Computed values

Fe on Ga's site with added H near the interface of Al2O3 on GaN(0001) (Ga-face GaN(0001)/Al2O3, interface no. 1, 3.4 Å on the GaN side) was studied in HSE (remark: one site in one model; the passivant doesn't stay bonded at the defect; its depth differs with its charge; this method missed its lab check), where its isotropic Fe-57 hyperfine coupling of the atom with the most spin (charge state +1) equals -18.5 MHz. near-interface Fe_Ga plus H in an a-HfO2/a-InGaZnO4 stack (2.9 Å into the a-InGaZnO4 from interface 1) was studied in HSE (remark: one site in one model; this method missed its lab check), where its isotropic Fe-57 hyperfine coupling of the atom with the most spin (charge state +2) equals -18.7 MHz.